Computed values

PBEsol on r2SCAN+rVV10 geometries run on freestanding Ga2O3 membrane with (100) faces and 6 cation layers, taken from the β polymorph (C2/m), bare (2×1) cell, 1 Sc_Ga per 35 Å², dopants in the outermost cation layer, indexed on a 12.2 × 3.0 × 5.8 Å cell (remark: the same calculation in r2SCAN+rVV10 missed its lab check) finished: scandium segregation energy relative to the mid-slab position, negative values favorable = -0.170 eV per Sc
one-shot HSE06 on r2SCAN+rVV10 orbitals and geometries run on M-phase (P21/c) ZrO2 (-111) film with 6 layers of metal ions and vacuum on both sides, bare slab, 2 Sc_Zr + 1 V_O per 44 Å² cell, Sc in the topmost cation layer (remark: the same calculation in r2SCAN+rVV10 missed its lab check) finished: scandium segregation energy relative to the mid-slab position, negative values favorable = -0.559 eV per Sc